* cubic BaTiO₃ (Pm-3m): rigid-ion Morse (force field) (remark: doubtful) total energy with respect to the P4mm structure -0.01 meV per atom
* cubic PbTiO3 (Pm-3m), started as Pmmm: HSE03 (remark: doubtful: it includes the strain energy of another functional's geometry) total energy with respect to the P4mm structure 35.08 meV per atom
* cubic SrTiO₃ (Pm-3m): DFT-PBEsol total energy with respect to the P4mm structure 0.02 meV per atom